| Compound | Symmetry | Method | Lowest optical phonon at the zone centre (negative if imaginary) [cm⁻¹] |
|---|---|---|---|
| YGe₂NbO₈ | I-4 | CAM-B3LYP | 162.5 |